When a neutral Ru vacancy in Ru2Cl5I (Amm2) (32-atom cell, from the pure elements) is calculated with rVV10, the formation energy is 1.32 eV.

When a neutral platinum antisite on the magnesium site (Pt_Mg) in L12 Pt3Mg (supercell of 32 atoms, under platinum-rich conditions) is calculated with mBEEF (remark: doubtful: it includes the strain energy of another functional's geometry), the formation energy is 0.07 eV.

We ran rev-vdW-DF2 on a neutral zirconium antisite on the hafnium site (Zr_Hf) in ZrHf2S4Se2 (P-3m1) (36-atom host supercell, chemical potentials taken from the elemental phases) (remark: doubtful) and found that its formation energy is 0.04 eV.

When a neutral copper antisite on the aluminum site (Cu_Al) (9-fold site) in Al2Cu2Pt (P3m1) (30-atom host supercell, chemical potentials taken from the elemental phases) is calculated with PET-OMat-S (machine-learned potential), the formation energy is 0.98 eV.

We ran BEEF-vdW on neutral boron at an interstitial site (B_i) in ZnAu9Mg2 (P4/mmm) (24-atom host supercell, chemical potentials taken from the elemental phases) (remark: doubtful: it includes the strain energy of another functional's geometry) and found that its formation energy is 2.55 eV.

When a neutral Pd-on-Y antisite in Y2Pd6B (Fm-3m) (36-atom cell, from the pure elements) is calculated with r2SCAN-L (remark: doubtful: it includes the strain energy of another functional's geometry), the formation energy is 1.90 eV.

We ran rev-vdW-DF2 on a neutral vacant barium site (Va_Ba) in Bi2Ba2Se5 (P-3m1) (36-atom host supercell, chemical potentials taken from the elemental phases) (remark: doubtful: it includes the strain energy of another functional's geometry) and found that its formation energy is 5.75 eV.

We ran r²SCAN on a neutral vacant ruthenium site (Va_Ru) (next to 2 Nb, 5 Ru and 6 Ta) in Ru6NbTa5 (C2/m) (24-atom host supercell, chemical potentials taken from the elemental phases) and found that its formation energy is 2.53 eV.